Calculated properties

compound  space group  case  method  remark  result
reaction Ru(EtCp)* → Ru(cyclo[C(CHCH3)CHCHCHCH])* + H* on Ru(0001)  -  -  optB88-vdW//rev-vdW-DF2  the same calculation in rev-vdW-DF2 missed its lab check  activation energy from the adsorbed reactant 0.83 eV
bare Ir(111)  -  surface Ir atom (bonded to 9 Ir, and to C of the adsorbate; 0.1 Å above the adsorbate-free surface's top heavy atom; one of 2 alike) beside intact adsorbed C2H4, coverage 0.98 per nm²  r2SCAN+rVV10  -  lower end of the Ir–Ir bond-length range 2.70 angstrom; Ir-Ir bond length (max) 2.76 angstrom; interatomic distance of the Ir-C bond (substrate to adsorbate) 2.14 angstrom
a-InGaZnO4 at a low density of 5.53 g/cm³  -  In atom (neighbours O at 2.05, 2.08, 2.13, 2.20 and 2.26 Å; nearest metal Zn at 3.10 Å; 2.15 Å from the defect) at an O vacancy (charge +2; the missing O was bonded to 2 In, 1 Ga and 1 Zn; nearest metals Ga at 2.0 Å, Zn at 2.0 Å, In at 2.2 Å, In at 2.7 Å and In at 2.8 Å)  r²SCAN  not checked against measurements; a learned potential made the glass; without the cell's charged background, about 0.2 eV higher per unit of positive charge; with the core hole its sign may differ  In 1s XPS binding energy shift (initial-state approximation) referenced to the mean of all In sites in the defect-free film 0.65 eV; initial-state In 1s core-level shift (CLS) from the same atom's binding energy in the pristine structure 0.70 eV
amorphous Si3N4 with 4.3 NH2 and 4.3 NH per nm², carrying the product of Mo(CO)6 → Mo(CO)5* + CO  -  reaction Mo(CO)5* + H2 → Mo(CO)5(H2) (which leaves the surface), surface cell area 1.16 nm², p = 10 Pa  transition-state theory on optB88-vdW//r2SCAN+rVV10  not checked against measurements; its edge-sharing tetrahedra may be unusually reactive; one patch of a glass that a learned potential made; the slab has a lower form  Arrhenius activation energy for reaction from the adsorbed state (250 °C) 1.03 eV; log10[k(250 °C)/s⁻¹] for the adsorbed precursor state reacting 1.7; log10 of the backward rate constant (s⁻¹) at 250 °C 9.6; E_a for desorption of the gaseous product (Arrhenius, 250 °C) 0.65 eV; base-10 logarithm of the product desorption rate constant in s⁻¹ at 250 °C 12.0; log10 γ (γ = reaction probability per collision) at 250 °C -10.7
the reaction CHOH* → CH* + OH* on Si-terminated Mo3Si(110)  -  -  harmonic transition-state theory on r2SCAN+rVV10//rev-vdW-DF2  the same calculation in rev-vdW-DF2 missed its lab check on barriers  200 °C forward rate constant, log10(k/s⁻¹) 8.8; 300 °C forward rate constant, log10(k/s⁻¹) 9.6; 400 °C forward rate constant, log10(k/s⁻¹) 10.2; log₁₀(k_−1/s⁻¹), reverse step, per site with θ = 1 for each reacting adsorbate, T = 300 °C -0.9
gaseous ZnMe  -  name: methylzinc  binary-encounter-Bethe (BEB) theory on Hartree-Fock orbitals with an ωB97M-V threshold  not checked against measurements  total ionization cross section at an incident electron energy of 8 eV 0.137 Å²; total ionization cross section at an incident electron energy of 10 eV 0.530 Å²; total ionization cross section at an incident electron energy of 12 eV 1.03 Å²; total ionization cross section at an incident electron energy of 15 eV 1.81 Å²; total ionization cross section at an incident electron energy of 20 eV 3.19 Å²; total ionization cross section at an incident electron energy of 30 eV 4.97 Å²
gaseous Mo(NtBu)Cl  -  name: (tert-butylimido)chloromolybdenum  ωB97M-V//ωB97X-D3(BJ)  -  multiplicity of the most stable spin state 4
atomic O adsorbed on bare rutile TiO2(110)  -  adsorbate loading of 0.87 per nm²  r2SCAN+rVV10  not checked against measurements; depends on the slab's thickness  adsorption energy (negative if bound) -1.99 eV; binding energy relative to ½ O2 (negative = more stable than ½ O2) 0.84 eV
loss of O from cyclo[CH(O)CHCHCHCHCH](a) to yield C6H6(a) + O(a) on Rh(111)  -  -  rev-vdW-DF2  this method missed its lab check  activation energy from the adsorbed reactant 0.68 eV
gas-phase dissociation BaMe2 → BaMe + CH3  -  -  CCSD(T)//ωB97X-D3(BJ)  not checked against measurements  bond dissociation energy D_0 2.00 eV
In  I4/mmm  -  r2SCAN + Boltzmann transport  -  electron-phonon resistivity at 373 K along [100] 12.4 μΩ cm; electrical resistivity due to phonon scattering at 373 K, current along c 13.3 μΩ cm; ρ_ph,avg at 373 K (average over directions) 12.7 μΩ cm
the reaction CHCO* → CH* + CO* on Co(0001)  -  -  rev-vdW-DF2  -  length of the breaking C-C bond at the TS 1.76 angstrom; abs(ν_imag) at the TS, rigid slab 409 1/cm; Q_ads^TS (Bader, net) -0.80 e; ZPE(TS) − ZPE(reactant state) -0.05 eV